According to r²SCAN, an O atom (bonded to 2 In and 2 Zn; 2.89 Å from the defect) at an O vacancy with one H 3.0 Å away (charge -1; as H on metal; the missing O was bonded to 1 In and 2 Zn; the metals nearest to the vacant site are In at 1.5 Å, Zn at 1.7 Å, Zn at 2.6 Å, Ga at 3.1 Å and Zn at 3.1 Å) in amorphous In-Ga-Zn oxide (In:Ga:Zn = 1:1:4) (remark: such values missed their lab check; a learned potential made the glass; metals trap two of the electrons, and in HSE06 such forms are almost never as stable as charge +1) has an electric quadrupole coupling constant C_Q of the O-17 nucleus of -3.00 MHz and a quadrupolar asymmetry parameter η_Q of 0.28.

According to HSE06 on r²SCAN geometries, an O atom (bonded to 1 In, 1 Ga and 2 Zn; 3.52 Å from the defect) at an O vacancy holding two H (charge +2; as one H on metal and a hydroxyl; the missing O was bonded to 4 Zn; nearest metals Zn at 1.9 Å, Zn at 1.9 Å, Zn at 2.0 Å, Zn at 2.0 Å and Ga at 3.6 Å) in amorphous multicomponent oxide with In, Ga and Zn cations in a mole ratio of 5:1:6 (remark: such values missed their lab check; a learned potential made the glass) has an electric quadrupole coupling constant C_Q of the O-17 nucleus of 2.95 MHz.